DFT results

HSE06-D3(BJ)//r2SCAN+rVV10 predicts that the reaction O-SiH(NMe2)2* + NH2 → O-SiH(NMe2)(NMeCH2)* + NH3 (hydrogen abstraction by a radical; following O-H* + SiH(NMe2)3 → O-SiH(NMe2)2* + HNMe2; the grafted Si is bonded to one O of the surface) on (101) face of α-cristobalite (SiO2) bearing 4.9 single silanols (≡Si–OH) per square nanometre (in-plane supercell area of 1.63 nm²) (remark: not checked against measurements; depends by tenths of an eV on whether the radical is hydrogen-bonded; depends on whether the radical takes a hydrogen bond) has an energy barrier relative to the adsorbed reactants of 0.24 eV, an energy of the activated complex with the isolated reactants taken as zero of 0.01 eV, a backward activation energy from the adsorbed product complex of 0.87 eV and a maximum rise in energy from any state to a later one on the full reaction and desorption profile of 0.24 eV.